{"compound": "S₃SeW₂", "space_group": "Pc", "system": "neutral native W interstitial (Wᵢ), 48-atom supercell, elemental reference states", "method": "rVV10", "ΔE_f [eV]": 5.25}
{"compound": "AgAl₃Mn₂ (110)", "space_group": "P4/mmm", "system": "7.8-Å-thick slab", "method": "HSE06 hybrid DFT", "work function Φ [eV]": 4.52}
{"compound": "TaVO5", "space_group": "Pnma", "system": "Ru substituting for Ta, 1 in 4", "method": "DFT (PBEsol)", "substitution energy [eV]": 7.63}
{"compound": "Co₈Fe₂MnNi (010)", "space_group": "Cmm2", "system": "15.7-Å-thick slab", "method": "DFT (PBEsol)", "γ_surf [J/m²]": 3.33}
{"compound": "Al₃Ga₂In₂Sb₇", "space_group": "P1", "method": "HSE06 hybrid DFT", "calculated largest gap near E_F [eV]": 1.111, "calculated occupied-unoccupied gap [eV]": 1.111}
{"compound": "BaO₈SrW₂", "space_group": "I4̄", "method": "WC", "bulk elastic modulus [GPa]": 68}
{"compound": "Cu3Au-type Pt₃Sn", "method": "r2SCAN meta-GGA", "a-axis length [Å]": 4.025, "measured": "a = 4.01 Å (L1_2, 298 K)"}
{"compound": "S₃SnTeV", "space_group": "P3m1", "system": "neutral vanadium monovacancy (v_V), 24-atom supercell, elemental reference states", "method": "PET-OMat-S (machine-learned potential)", "remark": "doubtful: it includes the strain energy of another functional's geometry", "ΔE_f [eV]": 2.25}
{"compound": "In3Ga2Te5", "space_group": "I4/mmm", "system": "(110) surface, 6.1 Å film", "method": "r²SCAN+SOC", "work function Φ [eV]": 4.45}
{"compound": "AgAl₃Co", "space_group": "P3m1", "system": "Fe-on-Al substitution (FeAl) (9-fold site), substitution level 1/27", "method": "vdW-DF", "N(E) within ~0.4 eV of E_F [states/eV per atom]": 0.339, "spin polarisation in the vicinity of the Fermi level [%]": -7.28, "total magnetization of the cell [μ_B]": 3.688, "maximum spin magnetic moment on a single atom [μ_B]": 2.758}
{"compound": "H₂KO₂P", "space_group": "C2/c", "system": "neutral O monovacancy (VO), 24-atom supercell", "method": "HSE06 hybrid DFT", "calculated largest gap near E_F [eV]": 4.867, "calculated occupied-unoccupied gap [eV]": 4.867}
{"compound": "C₃Ga₂Ge₃InV₃", "system": "2D slab", "method": "MACE-MPA-0 (machine-learned potential)", "remark": "doubtful: the cell and its end members may not have kept one structure", "E_mix (reference: InVCGe and GaVCGe sheets of the same type) [meV/atom]": -15.09}